Calculated properties

compound  case  functional  remark  result
amorphous In-Ga-Zn oxide (In:Ga:Zn = 4:2:3)  O atom (of those within 4 Å) whose 1s level changes most at an O vacancy holding one H (charge -1; with two electrons trapped on metals)  r2SCAN ΔSCF  not checked against measurements; a learned potential made the glass; most sites may ionize in a larger cell; some sites include a lasting rearrangement of the glass; most sites are probably less stable than at charge +1  site-to-site variation (1σ) in the O 1s core-level shift across 15 sites 0.55 eV
aqueous half-reaction [Cu(C4H13N3)(H2O)2]²⁺ + e⁻ ⇌ [Cu(C4H13N3)(H2O)]⁺ + H2O  ligand, in any protonation state: diethylenetriamine  r2SCAN-D4/SMD//B3LYP-D4 with no outer waters and a literature proton hydration energy  the same calculation in ωB97M-V/SMD missed its lab check; the method's mean absolute error on like measurements is 0.26 V  standard redox potential (vs. SHE) -0.42 V
a-SiCN:H with 21 at.% H (modeled as Si46N32C26H28)  one H2O molecule, at one cell's bottleneck, in a ring of 11 Si, 5 C and 6 N atoms, centred 1.71 Å from the nearest atom of the undisturbed glass, closest contact H to H 1.60 Å  r2SCAN on r2SCAN+rVV10 geometries  not checked against measurements; the glass is a bond-switching model; for the intact gas, which may also react with the glass  permeation activation energy EP (maximum along the most favorable pathway through the glass, measured from the free gas) 0.16 eV; diffusion barrier (highest point on the lowest-barrier path through the glass, relative to the lowest-energy site) 1.20 eV
isolated Cu adatom on Ta(110) with 25% Ga in the top layer  -  transition-state theory on RPBE with r2SCAN+rVV10's prefactor  not checked against measurements; the added element's arrangement is assumed  single-path hopping rate in the most favorable direction at 25 °C 310000 s⁻¹; single-path hopping rate in the most favorable direction at 100 °C 8.1e+06 s⁻¹; single-path hopping rate in the most favorable direction at 250 °C 3.3e+08 s⁻¹; single-path hopping rate in the most favorable direction at 400 °C 2.6e+09 s⁻¹